HSE06 + spin-orbit coupling predicts that n-type carriers in ZB InP has a Seebeck coefficient at 600 K and a carrier concentration of 1e+18 cm⁻³ of -281 μV/K and a Seebeck coefficient at 600 K and a carrier concentration of 1e+19 cm⁻³ of -115 μV/K.

HSE06 + spin-orbit coupling predicts that n-type carriers in antarcticite (CaCl2·6H2O) has a Seebeck coefficient at 600 K and a carrier concentration of 1e+18 cm⁻³ of -483 μV/K, a Seebeck coefficient at 600 K and a carrier concentration of 1e+19 cm⁻³ of -288 μV/K and a Seebeck coefficient at 600 K and a carrier concentration of 1e+20 cm⁻³ of -117 μV/K.

HSE06 + spin-orbit coupling gives n-type carriers in PdV2O6 (space group No. 15) a Seebeck coefficient at 600 K and a carrier concentration of 1e+18 cm⁻³ of -688 μV/K, a Seebeck coefficient at 600 K and a carrier concentration of 1e+19 cm⁻³ of -490 μV/K, a Seebeck coefficient at 600 K and a carrier concentration of 1e+20 cm⁻³ of -296 μV/K and a Seebeck coefficient at 600 K and a carrier concentration of 1e+21 cm⁻³ of -124 μV/K.

r²SCAN + spin-orbit coupling predicts that holes in Sr2GaSbO6 (space group Fm-3m) has a Seebeck coefficient at 600 K and a carrier concentration of 1e+18 cm⁻³ of 796 μV/K, a Seebeck coefficient at 600 K and a carrier concentration of 1e+19 cm⁻³ of 598 μV/K, a Seebeck coefficient at 600 K and a carrier concentration of 1e+20 cm⁻³ of 400 μV/K and a Seebeck coefficient at 600 K and a carrier concentration of 1e+21 cm⁻³ of 207 μV/K.